Simulation summary

According to r2SCAN ΔSCF on r2SCAN+rVV10 geometries, a surface Mo atom (bonded to 10 Mo, and to C of the adsorbate; level with the adsorbate-free surface's top heavy atom; one of 3 alike) beside the adsorbed product of the step SiMe3* → SiMe2* + Me* (earlier: SiMe3(NMe2) dissociates at its bond to NMe2) on clean Mo(110) (areal coverage of 0.89 per square nanometer) (remark: its lab check passed, but had no case like this; the product may have lower forms) has a core-level Mo 3d5/2 binding energy (from the Fermi level, calibrated to one measured line) of 227.76 eV, a core-level Mo 3d5/2 binding-energy shift (relative to the substrate's own line) of -0.14 eV, an initial-state part of the Mo 3d5/2 shift (relative to the substrate's own line) of 0.01 eV and a final-state (screening) part of the Mo 3d5/2 shift (relative to the substrate's own line) of -0.15 eV.